First-principles data

Crystal; System; Theory; Remark; Result
a-Ga-Zn-O (cation ratio Ga:Zn = 2:1); "Zn atom (neighbours O at 1.92, 1.95, 1.95 and 1.96 Å; nearest metal Zn at 2.78 Å), defect-free, melt-quenched sample 7"; r²SCAN ΔSCF; "not checked against measurements; a learned potential made the glass"; core-level Zn 2p binding-energy shift (relative to its element's mean in the defect-free film) 0.08 eV
elementary step CH3C(O)2CHC(CH)O* + * → CH3C(O)2CHC(C)O* + H* on Rh(100); -; harmonic transition-state theory on RPBE//rev-vdW-DF2; -; "log10 of the forward rate constant in s⁻¹ (200 °C) 7.0; log10 of the forward rate constant in s⁻¹ (300 °C) 8.1; log10 of the forward rate constant in s⁻¹ (400 °C) 8.9; log10 of the backward rate constant in s⁻¹ (300 °C, per site at unit coverages) 5.3"